VAlO4 in I-4 (temperature: 800) was studied in PET-MAD corrected by r²SCAN, by classical dynamics, where its mean linear thermal expansivity α in the range 300–800 K equals -20.5 ppm/K.